DFT results

Formula, Symmetry, Method, Remark, "Energy of mixing ΔE_mix (reference states: Pb2ZrTiO6 and Sr2ZrTiO6, both in space group P4mm) [meV/atom]"
O6PbSrTiZr, Pmm2, r2SCAN meta-GGA, doubtful: the cell and its end members may not have kept one structure, 3.189